According to r2SCAN, Al2BaH8 (R-3m) has an electron mass (in the ab plane) of 0.88 m_e and an electron mass (along c) of 0.24 m_e. At the r2SCAN+rVV10 level, TlCrSnS4 (Pm) shows an electron mass (at 6° from the normal to the bc plane) of 0.43 m_e, an electron mass (along b) of 0.54 m_e and an electron mass (at 6° from c) of 1.5 m_e. According to r2SCAN+rVV10, C8H12N8O5 (P-1) has an electron mass (at 9° from [11−1]) of 5.3 m_e, an electron mass (at 24° from [111]) of 8.2 m_e and an electron mass (at 26° from the normal to the ac plane) of 17 m_e. According to r2SCAN+rVV10, TcTlKBr6 (P-31c) has an electron mass (in the ab plane) of 6.1 m_e and an electron mass (along c) of 17 m_e. According to r2SCAN+rVV10, PdCs2Br2F2 (Pmm2) has an electron mass (along b) of 0.70 m_e, an electron mass (along c) of 1.9 m_e and an electron mass (along a) of 14 m_e. At the r2SCAN level, RbBC4N4 (I4_1/a) shows an electron mass (in the ab plane) of 12 m_e. According to r2SCAN+rVV10, TiCs2Se3 (Cmcm) has an electron mass (along c) of 0.34 m_e, an electron mass (along a) of 19 m_e and an electron mass (along b) of 24 m_e. At the r2SCAN+U level, Ti5Cr5La8Ca2O30 (P-1) shows an electron mass (at 13° from a) of 1.3 m_e and an electron mass (at 14° from the normal to the ac plane) of 2.0 m_e.